Calculated properties

Compound & Space group & Case & Theory & Density of electronic states g(E) within roughly 0.4 eV on either side of the Fermi level [states/eV per atom] \\
\hline
ordered Hf0.2Zr0.8N & I4/m & C incorporated on the N sublattice (C_N) (next to 2 Hf and 4 Zr), 1 in every 20 substituted & PW91 & 0.310 \\